{"compound": "tetragonal ZnCdMgAs2", "space_group": "No. 142", "method": "r²SCAN+rVV10", "a-axis lattice thermal conductivity at 300 K (r2SCAN, phonon BTE) [W/(m K)]": 0.88, "r2SCAN lattice thermal conductivity κL in the b direction at 300 K from the phonon Boltzmann equation [W/(m K)]": 0.88, "lattice thermal conductivity along the c axis at 300 K (BTE, r2SCAN) [W/(m K)]": 0.76, "r2SCAN BTE mean free path Λ50 at 50% thermal conductivity accumulation at 300 K [nm]": 44.5, "isotopically pure average lattice thermal conductivity at 300 K (r2SCAN, BTE) [W/(m K)]": 0.84, "four-phonon (4ph) share of scattering among the phonons responsible for heat transport at 300 K from the Peierls–Boltzmann equation in r2SCAN [%]": 11.2}
{"compound": "Pb2MgMn2Se3Br4", "space_group": "C2/m", "method": "r²SCAN+U+rVV10", "maximum atomic magnetic moment μ_max [Bohr magnetons]": 4.45, "saturation magnetization [T]": 0.00, "energetic preference for ferromagnetism over the lowest-lying alternative ordering [meV per magnetic atom]": -21}
{"compound": "trigonal Ge2Si2IBr", "space_group": "No. 156", "method": "rev-vdW-DF2", "E_form [eV atom⁻¹]": -0.18}
{"compound": "monoclinic TiMnGdNaO6", "space_group": "No. 7", "method": "HSE", "theoretical energy gap [eV]": 3.16}